Simulation summary

formula & space group & system & method & computed widest gap near the Fermi level [eV] & computed gap between filled and empty levels [eV] \\
\hline
cubic La₂Zr₂O₇ & Fd3̄m & - & DD-r2SCANH & 6.491 & 6.491 \\
monoclinic CaAl₂O₄ & P2₁/m & substitutional Sr impurity at the Ca site, 1 in 4 & HSE06 & 6.792 & 6.792 \\